Q: What does MACE-MPA-0 (machine-learned potential) give for a neutral C vacancy in hafnium indium carbide MAX phase [P63/mmc, No. 194] (32-atom supercell, referenced to the pure elements)?
A: The energy of formation is 3.22 eV.

Q: What does DFT (r2SCAN) give for a neutral Si vacancy in alpha-zirconium monosilicide [Pnma, No. 62] (in the silicon-rich limit, using a cell of 32 atoms) (remark: doubtful: it includes the strain energy of another functional's geometry)?
A: The energy of formation is 2.90 eV.

Q: What does MACE-MPA-0 (machine-learned potential) give for a neutral Cd vacancy in ordered CdAs0.5P1.5 [C2, No. 5] (24-atom supercell, referenced to the pure elements)?
A: The energy of formation is 0.78 eV.

Task: estimate the DFT (PBE) result for a neutral Ta antisite on the Nb site in NbTaO5 [Pmm2, No. 25] (28-atom supercell, referenced to the pure elements).
Answer: energy of formation -0.49 eV

Task: estimate the LAK result for a neutral H interstitial in TiTa3Si8 [C222, No. 21] (24-atom supercell, referenced to the pure elements) (remark: doubtful: it includes the strain energy of another functional's geometry).
Answer: energy of formation 1.18 eV

Q: What does rev-vdW-DF2 give for a neutral Te vacancy (next to 3 W) in WTaTe4 [P-6m2, No. 187] (24-atom supercell, referenced to the pure elements)?
A: The energy of formation is 3.19 eV.

Task: estimate the DFT (PBE) result for a neutral C antisite on the Ge site in ordered Ge0.5SiSn0.5C [P3m1, No. 156] (24-atom supercell, referenced to the pure elements) (remark: doubtful: it includes the strain energy of another functional's geometry).
Answer: energy of formation -0.65 eV

Q: What does MACE-MPA-0+D3(BJ) (machine-learned potential) give for a neutral Li interstitial in 2H-molybdenum(IV) selenide (in the molybdenum-rich limit, using a cell of 24 atoms)?
A: The energy of formation is -1.33 eV.

Q: What does SevenNet-l3i5 (machine-learned potential) give for a neutral K vacancy in KH3F4 [R-3c] (32-atom cell, from the pure elements)?
A: The energy of formation is 6.14 eV.

Task: estimate the DFT (PBEsol) result for a neutral Si vacancy (next to 4 Si and 8 Ti) in Ti3NbSi4 [Pmmm, No. 47] (32-atom supercell, referenced to the pure elements).
Answer: energy of formation 2.30 eV

Task: estimate the MACE-MPA-0 (machine-learned potential) result for a neutral Ga antisite on the Sc site in Al2GaScP4 [P4/mmm, No. 123] (+3% biaxial (001) strain, 32-atom supercell, elemental reference states).
Answer: energy of formation 2.83 eV

Task: estimate the DFT (PBEsol) result for a neutral Si vacancy (site 2 of 4) in Si2CGe [P3m1, No. 156] (32-atom supercell, referenced to the pure elements).
Answer: energy of formation 0.34 eV

Q: What does DFT (PBEsol) give for a neutral Ga antisite on the Al site in Al2GaYN4 [P-42m, No. 111] (32-atom supercell, referenced to the pure elements)?
A: The energy of formation is 1.63 eV.

Q: What does rVV10 give for a neutral W vacancy (next to 3 S and 3 Se) in W2Mo3S3Se7 [Cm] (30-atom cell, from the pure elements) (remark: doubtful: it relaxed to a cell whose proportions differ from the given one's by over 8%)?
A: The energy of formation is 4.90 eV.

Q: What does DFT (PBE) give for the neutral O self-interstitial in ordered Ge0.5Si0.5O2 [Cmmm, No. 65] (biaxially strained by +2% in the (001) plane (tetragonal {001}), cell of 24 atoms, relative to the elemental phases) (remark: doubtful: it includes the strain energy of another functional's geometry)?
A: The energy of formation is 4.02 eV.

Task: estimate the PBEsol+D3(BJ) result for a neutral Sb antisite on the As site in ordered Ga0.75Al0.25As0.25Sb0.75 [R3m, No. 160] (32-atom supercell, referenced to the pure elements) (remark: doubtful: it includes the strain energy of another functional's geometry).
Answer: energy of formation 0.30 eV